Computed values

Calculations on an antimony dopant on a sulfur site (Sb_S) in WNbS2Se2 (P-6m2) (25% Sb-doped) with GFN1-xTB (tight binding) (remark: doubtful: it relaxed to a cell whose proportions differ from the given one's by over 8%) yield a DOS near EF (about ±0.4 eV) of 0.633 states/eV per atom.

With SCAN, we obtain for Cu substituting for Ni (next to 2 Ni, 2 Pt and 6 Si) in PtNiSi2 (Pmc21) (25% Cu) a DOS near EF (about ±0.4 eV) of 0.302 states/eV per atom.

With vdW-DF-C09, we obtain for a neutral oxygen monovacancy (V_O) (site 1 of 4) in Ti2NbHfO8 (Cmm2) (24-atom simulation cell) (remark: doubtful) a DOS near EF (about ±0.4 eV) of 0.371 states/eV per atom and an electron spin polarization in an energy window around EF of 34.10 %.

With PBEsol, we obtain for CaCu5-type Pt5Sr a DOS near EF (about ±0.4 eV) of 0.669 states/eV per atom.

With PBEsol, we obtain for Cl substituting for N in WC-type NbN (P-6m2) (1 in 18) a DOS near EF (about ±0.4 eV) of 0.140 states/eV per atom.

Calculations on NbZrN2 (P-6m2) with r2SCAN yield a DOS near EF (about ±0.4 eV) of 0.383 states/eV per atom.

Calculations on VTiI6 (P-31m) with PBE+D3(BJ) yield a DOS near EF (about ±0.4 eV) of 0.673 states/eV per atom, an electron spin polarization in an energy window around EF of 49.26 % and a maximum local spin moment of 2.102 μ_B.

With SCAN, we obtain for a neutral molybdenum monovacancy (V_Mo) in MoPtSe3Te (P3m1) (24-atom simulation cell) a DOS near EF (about ±0.4 eV) of 0.666 states/eV per atom.